Computed values

ZrGe3S2Se6 in P1, triclinic was studied in DFT-LDA (remark: doubtful: it includes the strain energy of another functional's geometry), where its formation energy equals -0.49 eV/atom.

Within DFT (PBEsol), Zr2TeSe in Amm2, orthorhombic is found to have a formation energy of -1.14 eV/atom.

Within r2SCAN meta-GGA, Zr3CoAl3Sn2 in P-62m is found to have a formation energy of -0.52 eV/atom.

BaTeI in Immm, orthorhombic was studied in DFT (PBEsol), where its formation energy equals -1.60 eV/atom.

Within HSE06 hybrid DFT, InZn2La4 in R-3m, rhombohedral (remark: doubtful: it includes the strain energy of another functional's geometry) is found to have a formation energy of -0.30 eV/atom.

Within r2SCAN meta-GGA, Hf2TiN2O3 in Amm2 is found to have a formation energy of -2.92 eV/atom.

Within r2SCAN meta-GGA, GaRuZrSc in P4mm, tetragonal is found to have a formation energy of -0.69 eV/atom.

Within r2SCAN meta-GGA, B2PSb in R3m is found to have a formation energy of 0.08 eV/atom.